LAK on r2SCAN geometries run on amorphous In-Zn oxide (In:Zn = 1:2), Zn atom (bonded to 4 O at 1.92 to 2.04 Å), defect-free, quenched sample 5 (remark: such values missed their lab check; a learned potential made the glass) finished: ⁶⁷Zn quadrupolar coupling constant C_Q = 19.8 MHz
r2SCAN with semicore states run on amorphous ternary oxide containing indium and zinc in a mole ratio of 2 to 1, Zn atom (bonded to 4 O at 1.87 to 2.19 Å), defect-free, melt-quenched sample 3 (remark: such values missed their lab check; a learned potential made the glass) finished: ⁶⁷Zn quadrupolar coupling constant C_Q = 35.9 MHz
HSE06 on r2SCAN geometries run on amorphous ternary oxide containing gallium and zinc in a mole ratio of 1 to 1, Zn atom (bonded to 4 O; 2.72 Å from the defect) at interstitial H (charge -1; as a hydroxyl; nearest metals Zn at 2.4 Å, Zn at 2.5 Å, Ga at 2.6 Å, Zn at 2.7 Å and Ga at 2.9 Å) (remark: such values missed their lab check; a learned potential made the glass; metals trap two of the electrons) finished: ⁶⁷Zn quadrupolar coupling constant C_Q = 18.9 MHz
r2SCAN with semicore states run on amorphous phase of In-Ga-Zn-O with 2:1:3 cation stoichiometry, Zn atom (bonded to 4 O at 2.03 to 2.14 Å), defect-free, melt-quenched sample 4 (remark: such values missed their lab check; a learned potential made the glass) finished: ⁶⁷Zn quadrupolar coupling constant C_Q = 24.6 MHz
LAK on r2SCAN geometries run on amorphous phase of In-Ga-Zn-O with 1:4:1 cation stoichiometry, Zn atom (with a share of the trapped electrons; neighbours O at 1.89, 1.96 and 2.49 Å; nearest metal Ga at 2.40 Å; 1.46 Å from the defect) at an O vacancy (charge 0; the missing O was bonded to 1 Ga and 2 Zn; nearest metals Zn at 1.5 Å, Ga at 1.7 Å, Zn at 1.9 Å, Ga at 3.2 Å and In at 3.6 Å) (remark: such values missed their lab check; a learned potential made the glass; includes a lasting rearrangement of the glass) finished: ⁶⁷Zn quadrupolar coupling constant C_Q = 44.1 MHz, quadrupolar asymmetry parameter η_Q = 0.32
r2SCAN run on amorphous ternary oxide containing gallium and zinc in a mole ratio of 1 to 5, Zn atom (bonded to 5 O; 3.92 Å from the defect) at an O vacancy holding two H (charge 0; as two H on metals; the missing O was bonded to 1 Ga and 3 Zn; nearest metals Ga at 1.6 Å, Zn at 2.1 Å, Zn at 2.2 Å, Zn at 3.0 Å and Zn at 3.5 Å) (remark: such values missed their lab check; a learned potential made the glass; includes a lasting rearrangement of the glass) finished: ⁶⁷Zn quadrupolar coupling constant C_Q = -20.6 MHz, quadrupolar asymmetry parameter η_Q = 0.50
HSE06 on r2SCAN geometries run on amorphous In-Ga-Zn oxide (In:Ga:Zn = 1:1:2), Zn atom (bonded to 4 O; 1.88 Å from the defect) at an O vacancy (charge +2; the missing O was bonded to 4 Zn; nearest metals Zn at 1.9 Å, Zn at 2.2 Å, Zn at 2.4 Å, Zn at 2.7 Å and Zn at 2.9 Å) (remark: such values missed their lab check; a learned potential made the glass) finished: ⁶⁷Zn quadrupolar coupling constant C_Q = 42.1 MHz
HSE06 on r2SCAN geometries run on amorphous ternary oxide containing indium and zinc in a mole ratio of 1 to 5, Zn atom (bonded to 4 O; 2.64 Å from the defect) at an O vacancy with one H 2.3 Å away (charge -1; as H on metal; the missing O was bonded to 1 In and 4 Zn; the metals nearest to the vacant site are Zn at 1.5 Å, Zn at 1.7 Å, Zn at 2.0 Å, Zn at 2.4 Å and In at 2.4 Å) (remark: such values missed their lab check; a learned potential made the glass; it may ionize in a larger cell; metals trap two of the electrons, and in HSE06 such forms are almost never as stable as charge +1; the sign means little, as η is near 1) finished: ⁶⁷Zn quadrupolar coupling constant C_Q = 18.6 MHz
r2SCAN run on amorphous In-Zn oxide (In:Zn = 1:3), Zn atom (bonded to 4 O; 3.63 Å from the defect) at an O vacancy (charge +2; the missing O was bonded to 4 Zn; nearest metals Zn at 1.8 Å, Zn at 1.9 Å, Zn at 2.0 Å, Zn at 2.1 Å and Zn at 3.0 Å) (remark: such values missed their lab check; a learned potential made the glass; the sign means little, as η is near 1) finished: ⁶⁷Zn quadrupolar coupling constant C_Q = 17.3 MHz, quadrupolar asymmetry parameter η_Q = 0.94
r2SCAN run on amorphous phase of In-Ga-Zn-O with 2:1:2 cation stoichiometry, Zn atom (bonded to 4 O; 3.33 Å from the defect) at an O vacancy holding one H (charge +1; as H on metal; the missing O was bonded to 1 In, 1 Ga and 1 Zn; nearest metals Ga at 1.7 Å, In at 2.3 Å, Zn at 2.4 Å, In at 3.3 Å and Zn at 3.3 Å) (remark: such values missed their lab check; a learned potential made the glass; the sign means little, as η is near 1) finished: ⁶⁷Zn quadrupolar coupling constant C_Q = 10.6 MHz, quadrupolar asymmetry parameter η_Q = 0.96
HSE06 on r2SCAN geometries run on amorphous phase of In-Ga-Zn-O with 3:2:1 cation stoichiometry, Zn atom (bonded to 4 O; 3.09 Å from the defect) at an O vacancy (charge +2; the missing O was bonded to 1 In, 2 Ga and 1 Zn; nearest metals In at 2.3 Å, Ga at 2.3 Å, Ga at 2.4 Å, Zn at 2.9 Å and Ga at 3.0 Å) (remark: such values missed their lab check; a learned potential made the glass) finished: ⁶⁷Zn quadrupolar coupling constant C_Q = 36.1 MHz
LAK on r2SCAN geometries run on amorphous ternary oxide containing gallium and zinc in a mole ratio of 1 to 2, Zn atom (bonded to 3 O at 1.87 to 1.92 Å), defect-free, melt-quenched sample 7 (remark: such values missed their lab check; a learned potential made the glass) finished: ⁶⁷Zn quadrupolar coupling constant C_Q = 52.2 MHz